{"compound": "Ti2SnO5", "space_group": "Pbam, orthorhombic", "method": "r²SCAN", "theoretical density [g/cm3]": 4.93, "signed distance to the hull of all other phases (positive above) [meV per atom]": 105, "cohesive energy E_c [eV/atom]": 6.09}
{"compound": "Ta3Au2C2", "space_group": "P6_3/mmc, hexagonal", "method": "r²SCAN", "theoretical density [g/cm3]": 16.08, "signed distance to the hull of all other phases (positive above) [meV per atom]": 66, "cohesive energy E_c [eV/atom]": 7.00, "DOS(E_F) [per eV per atom]": 0.40}